| Formula | Space group | Case | Functional | Cohesion energy [eV per atom] | observed |
|---|---|---|---|---|---|
| CsCl-type CuSc | - | - | DFT-r2SCAN | 4.22 | - |
| CaO2H2 | P-3m1 | based on the r²SCAN-rVV10 crystal structure | AFQMC | 4.46 | cohesive energy = 2097.9 kJ/mol (298.15 K, enthalpy of atomisation at 298 K) |
| Cs2W3O12Te | P63 | - | r2SCAN+rVV10 | 5.75 | - |
| ZrCl4 | P2/c | based on the r²SCAN-rVV10 crystal structure | RPA | 4.11 | cohesive energy = 4.28 eV per atom (heats of formation) |
| wurtzite CdSe | P63mc | - | r2SCAN+rVV10 | 2.74 | cohesive energy = 2.46 eV per atom (Born-Haber cycle) |
| CuF | F-43m | on the r2SCAN structure | RPA | 2.94 | - |
| Sn3Hf5 | P63/mcm | - | r2SCAN+rVV10 | 5.95 | - |
| BaIrO3 | Pm-3m | - | DFT-r2SCAN | 5.22 | - |
| Rb2CO3 | P21/c | based on the r2SCAN crystal structure | diffusion Monte Carlo | 4.82 | - |
| CuBa2TeO6 | C2/m | - | r2SCAN+rVV10 | 4.90 | - |